| formula | symmetry | method | volume [Å3/atom] |
|---|---|---|---|
| SrCaAgSb | F-43m | AM05 | 28.1 |
| MgCN₂ (magnesium cyanamide) | R-3m | vdW-DF2 | 11.6 |